Computed values

Crystal; Space group; System; lab value; Functional; Remark; Result
RuO2; P42/mnm; +2.25% uniaxial strain along [110], other dimensions held; unstrained RuO2 (P42/mnm): plasma energy 5.22 eV (Drude term of Drude-Lorentz fit, bulk); r2SCAN; -; "density of states within about 0.2 eV of the Fermi level 0.514 states/eV per atom; Drude plasma energy (mean over directions) 3.398 eV; resistivity times mean free path, ρλ (mean over directions) 13.76 10⁻¹⁶ Ω m²; energy relative to the unstrained cell 8.337 meV/atom; uniaxial stress, positive in tension 11.13 GPa"
rhombohedral HfWMoC2; #160; on the lattice of TiWMoC2; -; LDA; -; density of states within about 0.2 eV of the Fermi level 0.633 states/eV per atom
hexagonal VAs; #194; -; -; PBEsol; -; "density of states within about 0.2 eV of the Fermi level 0.662 states/eV per atom; mean Fermi velocity 2.184 10⁵ m/s; shear modulus (Hill average) 89.90 GPa; Young's modulus (Hill average) 226.9 GPa; elastic constant C11 202.7 GPa; elastic constant C12 96.41 GPa"
AlB2-type ScB2; -; +1.5% shear strain between [11-20] and [1-100]; -; r2SCAN; -; "density of states within about 0.2 eV of the Fermi level 0.281 states/eV per atom; mean Fermi velocity 6.303 10⁵ m/s; Drude plasma energy (mean over directions) 5.605 eV; resistivity times mean free path, ρλ (mean over directions) 10.43 10⁻¹⁶ Ω m²; energy relative to the unstrained cell 1.659 meV/atom; shear stress 3.521 GPa"
tetragonal TaZr2TiN4; #123; -; -; PW91; -; density of states within about 0.2 eV of the Fermi level 0.385 states/eV per atom
tetragonal NiPtAl; #107; -; -; BLYP; -; "density of states within about 0.2 eV of the Fermi level 0.460 states/eV per atom; mean Fermi velocity 5.224 10⁵ m/s"
hexagonal close-packed Y; -; at 4.5 GPa; -; BLYP; -; "density of states within about 0.2 eV of the Fermi level 1.823 states/eV per atom; mean Fermi velocity 2.718 10⁵ m/s; Drude plasma energy (mean over directions) 4.664 eV; Drude plasma energy (in the basal plane) 3.988 eV; Drude plasma energy (along c) 5.782 eV; resistivity times mean free path, ρλ (mean over directions) 8.596 10⁻¹⁶ Ω m²"
CdZn2Sb2; P-3m1; -; -; WC; -; density of states within about 0.2 eV of the Fermi level 0.262 states/eV per atom
L12 TiRh3; -; -; -; PBE+SOC; -; "density of states within about 0.2 eV of the Fermi level 0.921 states/eV per atom; mean Fermi velocity 3.961 10⁵ m/s"
fcc Rh; -; -; -; PBEsol+SOC; -; "density of states within about 0.2 eV of the Fermi level 1.272 states/eV per atom; mean Fermi velocity 6.081 10⁵ m/s"
tetragonal LaIrSi3; #107; -; -; r2SCAN; -; "density of states within about 0.2 eV of the Fermi level 0.305 states/eV per atom; Drude plasma energy (mean over directions) 4.055 eV; Drude plasma energy (in the basal plane) 4.045 eV; Drude plasma energy (along c) 4.075 eV; resistivity times mean free path, ρλ (mean over directions) 19.25 10⁻¹⁶ Ω m²; resistivity times mean free path, ρλ (in the basal plane) 19.83 10⁻¹⁶ Ω m²"
cubic Mg2FeF6; #225; -; -; r2SCAN; -; "density of states within about 0.2 eV of the Fermi level 0.875 states/eV per atom; spin polarisation near the Fermi level -93.84 %; largest spin moment on one atom 3.883 μB"
beta-Sn; #141; -2.4% biaxial strain in the (001) plane; -; r2SCAN; -; "density of states within about 0.2 eV of the Fermi level 0.408 states/eV per atom; mean Fermi velocity 13.58 10⁵ m/s; Drude plasma energy (mean over directions) 9.162 eV; Drude plasma energy (in the basal plane) 9.350 eV; Drude plasma energy (along c) 8.774 eV; resistivity times mean free path, ρλ (mean over directions) 8.635 10⁻¹⁶ Ω m²"
cubic Li2AgIn; #216; -; -; PBEsol; -; "density of states within about 0.2 eV of the Fermi level 0.319 states/eV per atom; mean Fermi velocity 10.38 10⁵ m/s; shear modulus (Hill average) 21.44 GPa; Young's modulus (Hill average) 56.46 GPa; elastic constant C11 61.55 GPa; elastic constant C12 46.14 GPa"
trigonal PdPtSn2; #164; -; -; PBEsol; -; "density of states within about 0.2 eV of the Fermi level 0.405 states/eV per atom; mean Fermi velocity 8.981 10⁵ m/s; shear modulus (Hill average) 39.78 GPa; Young's modulus (Hill average) 108.5 GPa; elastic constant C11 164.2 GPa; elastic constant C12 125.6 GPa"
hexagonal NbTaRuC; #187; -; -; PBEsol; -; "density of states within about 0.2 eV of the Fermi level 0.591 states/eV per atom; shear modulus (Hill average) 98.59 GPa; Young's modulus (Hill average) 263.5 GPa; elastic constant C11 423.8 GPa; elastic constant C12 194.2 GPa; elastic constant C13 172.0 GPa"
rutile-type OsO2; -; -; -; r2SCAN; -; density of states within about 0.2 eV of the Fermi level 0.377 states/eV per atom
tetragonal Cd3SnTe4; #123; -; -; LAK; -; density of states within about 0.2 eV of the Fermi level 0.205 states/eV per atom
Au2AgSn; P-6m2; -; -; r2SCAN; -; "density of states within about 0.2 eV of the Fermi level 0.487 states/eV per atom; mean Fermi velocity 8.034 10⁵ m/s"
rhombohedral HfVWC2; #160; -; -; r2SCAN+SOC; -; density of states within about 0.2 eV of the Fermi level 0.302 states/eV per atom
rhombohedral Si5Sn; #155; -; -; PBEsol; -; "density of states within about 0.2 eV of the Fermi level 0.428 states/eV per atom; Drude plasma energy (mean over directions) 8.855 eV; Drude plasma energy (in the basal plane) 7.842 eV; Drude plasma energy (along c) 10.60 eV; resistivity times mean free path, ρλ (mean over directions) 7.452 10⁻¹⁶ Ω m²; resistivity times mean free path, ρλ (in the basal plane) 9.079 10⁻¹⁶ Ω m²"
tetragonal Ti2Fe; #140; on the lattice of Zr2Fe; -; LDA; -; density of states within about 0.2 eV of the Fermi level 1.421 states/eV per atom
tetragonal SrPd2As2; #139; -; -; TPSS; -; density of states within about 0.2 eV of the Fermi level 0.389 states/eV per atom
tetragonal LaAgSb2; #129; at 8 GPa; -; PBEsol; -; "density of states within about 0.2 eV of the Fermi level 0.280 states/eV per atom; shear modulus (Hill average) 47.90 GPa; Young's modulus (Hill average) 124.6 GPa; elastic constant C11 167.0 GPa; elastic constant C12 89.06 GPa; elastic constant C13 83.59 GPa"
tetragonal LuNi2Ge2; #139; -; -; SCAN; -; density of states within about 0.2 eV of the Fermi level 0.611 states/eV per atom
tetragonal NbWMo; #107; -; -; r2SCAN; -; "density of states within about 0.2 eV of the Fermi level 0.395 states/eV per atom; mean Fermi velocity 8.179 10⁵ m/s"
B2 PdCu; Pm-3m; +3% biaxial strain in the (110) plane; -; PBE; doubtful; "density of states within about 0.2 eV of the Fermi level 0.667 states/eV per atom; mean in-plane stress, positive in tension 6.475 GPa"
tetragonal Ta3Al5; #123; -; -; r2SCAN; -; "density of states within about 0.2 eV of the Fermi level 0.370 states/eV per atom; shear modulus (Hill average) 78.98 GPa; Young's modulus (Hill average) 202.0 GPa; elastic constant C11 213.6 GPa; elastic constant C12 162.5 GPa; elastic constant C13 96.01 GPa"
rhombohedral Y2B; #166; -; -; r2SCAN+rVV10; -; "density of states within about 0.2 eV of the Fermi level 1.756 states/eV per atom; mean Fermi velocity 1.591 10⁵ m/s"
hexagonal LaCu2; #191; -; -; r2SCAN; -; "density of states within about 0.2 eV of the Fermi level 0.583 states/eV per atom; mean Fermi velocity 5.711 10⁵ m/s; Drude plasma energy (mean over directions) 5.261 eV; Drude plasma energy (in the basal plane) 5.654 eV; Drude plasma energy (along c) 4.370 eV; resistivity times mean free path, ρλ (mean over directions) 11.34 10⁻¹⁶ Ω m²"
trigonal LaAl2Ge2; #164; -2% uniaxial strain along [0001]; -; r2SCAN; -; "density of states within about 0.2 eV of the Fermi level 0.336 states/eV per atom; Drude plasma energy (mean over directions) 4.436 eV; Drude plasma energy (in the basal plane) 5.291 eV; Drude plasma energy (along c) 1.742 eV; resistivity times mean free path, ρλ (mean over directions) 18.64 10⁻¹⁶ Ω m²; resistivity times mean free path, ρλ (in the basal plane) 13.43 10⁻¹⁶ Ω m²"
TiTa2Al; P4/mmm; -; -; AM05; -; "density of states within about 0.2 eV of the Fermi level 1.083 states/eV per atom; mean Fermi velocity 2.917 10⁵ m/s"